An O atom (bonded to 4 In; 3.02 Å from the defect) at an O vacancy holding one H (charge +1; as H on metal; the missing O was bonded to 2 In and 1 Ga; nearest metals Ga at 1.8 Å, In at 2.2 Å, In at 2.3 Å, In at 3.6 Å and Ga at 3.7 Å) in amorphous In-Ga-Zn oxide (In:Ga:Zn = 3:2:1) was studied in LAK on r2SCAN geometries (remark: such values missed their lab check; a learned potential made the glass), where its C_Q(¹⁷O) equals 1.21 MHz.
Within harmonic transition-state theory on rev-vdW-DF2, the elementary step Mo(NH$_{3}$)(PF$_{3}$)$_{3}$* → Mo(PF$_{3}$)$_{3}$* + NH$_{3}$* on the Mo/N termination of β-Mo$_{2}$N(001) (remark: this method missed its lab check on barriers) is found to have a log10 of the forward rate constant in s⁻¹ at 200 °C of 13.0, a log10 of the forward rate constant in s⁻¹ at 300 °C of 13.1 and a log10 of the forward rate constant in s⁻¹ at 400 °C of 13.1.
Within rev-vdW-DF2, the saddle point for S migration into the Ti(0001) surface (1.9 S atoms per nm², between the lowest-energy surface and subsurface (depth ≤ 2.15 Å) sites) (remark: magnetic, but relaxed without spin; a whole plane shifted sideways, so it may depend on the slab's size) is found to have a Δr$_{max}$ (host atoms) of 0.97 Å and a host strain energy E$_{strain}$ of 1.86 eV.
Within r2SCAN meta-GGA, an Mg atom occupying an W site in amorphous W$_{36}$Si$_{14}$N$_{50}$ (averaged over sites) (remark: not checked against measurements; a learned potential made the glass; the glass settled further at some sites; sites were chosen for an easy hop of the host's atom) is found to have an E$_{m}$ into a neighbouring V_W of 0.90 eV.
Within RPBE//r2SCAN+rVV10, the reaction Mg(C5H5)2(g) + H* → MgC5H5* + C5H6(g) (exchange with a surface group; the molecule's C atom bonds to the surface group's H atom, and the rest of the molecule stays on the surface) at a surface N adatom on H-covered InN(0001)-(2×2) surface with N adatoms (A = 1.30 nm² per surface cell) (remark: not checked against measurements; a barrierless path may exist; a higher saddle may lie on the way; the saddle covers only a later part of the step; the saddle covers only part of the step) is found to have a reverse barrier from the adsorbed products of 0.52 eV.
an O vacancy with added OH near the interface of nitrided SiO2 on the polar faces of 4H-SiC (0.9 Å from interface 1 on the nitrided amorphous SiO$_{2}$ side, Si face (0001) of 4H-SiC) was studied in HSE06 hybrid DFT (remark: one site in one model; shallow levels aren't counted; a lower structure may be missing), where its equilibrium charge state for E$_{F}$ = E$_{VBM}$ of 4H-SiC equals 1 e and its q at E$_{F}$ = E$_{CBM}$ (4H-SiC) equals -1 e.
Within HSE06 hybrid DFT, Si on B's site next to a vacancy of N in BN [F-43m] (charge 0, spin 1, about C3v symmetry, nucleus: B with 3 N at 1.54 to 1.56 Å and 1 Si at 2.18 Å, 2.18 Å from the atom with the most spin, mean of 3 alike) (remark: in a test radical the isotropic part was over 25% off the all-electron value) is found to have an isotropic hyperfine parameter a for ¹¹B of 81.7 MHz and an A$_{dip}$(¹¹B) (A∥ = A$_{iso}$ + 2A_dip) of 13.4 MHz.
Mg_Ir at the Σ3 (112)[1-10] STGB in CsCl-type IrAl (replacing Ir at the most open boundary site, coverage of one solute atom per 0.88 nm²) was studied in r2SCAN meta-GGA (remark: not checked against measurements), where its E$_{seg}$ relative to a substitutional site in bulk IrAl (negative if bound) equals 0.25 eV.
The etch step (*Si)2(*SiH)Si• + COF2(g) → (*Si)2(*SiH)SiF + COF(g) (the dangling bond taking F from COF2) on Si(100)-(2×1), with one H on each dimer atom (1.18 nm² cell) was studied in rev-vdW-DF2//r2SCAN+rVV10 (remark: not checked against measurements), where its adsorption energy ΔE$_{ads}$ of the unreacted species (more negative = more strongly bound) equals -0.21 eV, its reaction energy from separated reactants to separated products equals -0.47 eV, its reaction energy before product desorption (relative to isolated reactants) equals -0.68 eV and its desorption energy of the gas-phase product equals 0.21 eV.
Within HSE06-D3(BJ)//r2SCAN+rVV10, the etch step (*N)(*O)2Si(NH2) + HF(g) → (*O)2SiF(NH2) + *NH (HF breaking the Si-N back bond, with a neighbouring group of the surface as the proton's relay) on non-crystalline Si$_{2}$N$_{2}$O with functional groups at areal densities of 1.7 nm⁻² (NH$_{2}$), 3.4 nm⁻² (OH) and 3.4 nm⁻² (NH) (1.18 nm² slab cell, reaction at the Si with starting bonds of 1.63 and 1.64 Å to O and 1.71 and 1.72 Å to N, of which the 1.72 Å one is cleaved) (remark: one patch of a glass that a learned potential made; one site of one small amorphous model; the surface is metastable, as it has a lower form) is found to have a calculated band gap of the thin slab before the reaction step, including surface states of 5.19 eV, a highest occupied orbital energy of the initial slab on the absolute vacuum scale of -6.25 eV and a vacuum-aligned LUMO level of the starting slab of -1.06 eV.
A Zn atom (neighbours O at 1.90, 1.91 and 1.98 Å; nearest metal Zn at 3.03 Å; 3.19 Å from the defect) at interstitial H (charge +1; as a hydroxyl; nearest metals Zn at 2.5 Å, Zn at 2.6 Å, Zn at 2.6 Å, Zn at 2.7 Å and Zn at 2.7 Å) in amorphous Ga-Zn oxide (Ga:Zn = 1:5) was studied in HSE06 on r2SCAN geometries (remark: such values missed their lab check; a learned potential made the glass; includes a lasting rearrangement of the glass), where its ⁶⁷Zn quadrupole coupling C_Q (eQV_zz/h) equals 50.4 MHz and its η (EFG) equals 0.23.
Within r2SCAN+rVV10, the band of the Si-O stretch of OH bonded to Si (mixed with the bend of OH bonded to Si; motion of the slab's own bonds; the lower in wavenumber of 2 such; 2 modes per cell) at the reacting site before the step O-MoOCl3* + H2O → O-MoOCl2(OH)* + HCl (earlier: MoOCl4 binds at O-H and loses Cl as HCl) on OH-terminated α-cristobalite SiO$_{2}$(101) with 4.9 single Si-OH groups per nm² (in-plane cell area of 1.6 nm²) (remark: less sure, as it couples to atoms that were held) is found to have an assigned motion's contribution to the vibrational band of 47 %.
Within rev-vdW-DF2//r2SCAN+rVV10, the reaction SiCl3* → SiCl2* + Cl* (decomposition of an adsorbed fragment; the group's Cl moves to a surface Ge atom that is two bonds from its site, and its Si atom bonds to a surface Ge atom that is two bonds from its site) at the two atoms of one dimer (Ge-SiCl3 and Ge-Cl) on otherwise clean Ge(001)-(2×1) surface (A = 2.56 nm² per surface cell) (remark: not checked against measurements; a state with two lone dangling bonds may have a lower, spin-polarized form) is found to have a reaction energy (negative = exothermic) of 0.65 eV.
the Ge-O bond cleavage of cluster Ge(OH)$_{3}$-OGe(OH)$_{3}$ (modelling GeO$_{2}$) by aqueous oxalic acid (3 added explicit waters, c(etchant) = 1 mol/L, along the associative path) was studied in LC-ωPBE-D3(BJ)/SMD//B3LYP-D4 (remark: this method missed its lab check), where its Δ‡G at 25 °C (greatest increase from the reactants or any preceding local minimum) equals 59.7 kJ/mol and its log10 of the Eyring rate constant per bond (s⁻¹) at 25 °C and 1 M etchant equals 2.3.
Within r2SCAN+rVV10//rev-vdW-DF2, bond scission in adsorbed C$_{2}$H$_{6}$ to give 2 CH$_{3}$* on W(110) (remark: not checked against measurements) is found to have a reaction energy at infinite separation of the adsorbed species of -1.31 eV.
Mo((CH$_{3}$)$_{3}$CN)2(N(CH$_{3}$)$_{2}$)2* → Mo((CH$_{3}$)$_{3}$CN)2(N(CH$_{3}$)$_{2}$)* + N(CH$_{3}$)$_{2}$* on Mo(110) with 9.1 CO/nm² preadsorbed (in-plane cell area 1.75 nm²) was studied in RPBE//rev-vdW-DF2 (remark: it binds differently on the clean surface; the top lies below the separated reactants or products), where its ΔE$_{TS}$ relative to the clean surface (gas-phase reference for both) equals 1.59 eV.